When interstitial C next to an interstitial O atom (C_i–O_i) in 4H-CSi (overall spin moment 0 μB when the defect charge is 0, 1 μB when it is -1, metastable arrangement when it is 0) is calculated with DFT-HSE06 (remark: such values missed their lab check), the full width at half maximum of the emission band at 0 K for electron capture at charge 0 is 0.47 eV and the emission bandwidth at 0 K for hole capture by a center of charge -1 is 0.46 eV.
We ran DFT-HSE06 on C on O's site next to Si on Hf's site in monoclinic HfO2 (P21/c) (on the O site with 4 Hf neighbours at a mean 2.20 Å, net spin 0 μB at charge +2 and 1 μB at charge +1, in a metastable form at charge +2) (remark: it has rearranged away from the named sites; one charge is never the lowest (negative U); such values missed their lab check) and found that its full width at half maximum of the emission band at 0 K for electron capture at charge +2 is 0.55 eV.
We ran DD-r²SCAN on a substitutional Pd impurity at the Zr site (Pd_Zr) in monoclinic O2Zr (overall spin moment 1 μB when the defect charge is -1, 0 μB when it is -2, metastable arrangement when it is -2) (remark: a lower electronic state was found; the host also self-traps holes; such values missed their lab check) and found that its emission bandwidth at 0 K for hole capture by a center of charge -2 is 0.53 eV.
When a substitutional Si impurity at the Hf site (Si_Hf) in ordered Hf0.5Zr0.5O2 (Pc, #7) (spin-polarized, total moment 1 μB at charge state -1 and 0 μB at charge state -2) is calculated with DFT-r2SCAN (remark: a lower electronic state was found; the host also self-traps holes; such values missed their lab check), the emission bandwidth at 0 K for hole capture by a center of charge -2 is 0.59 eV.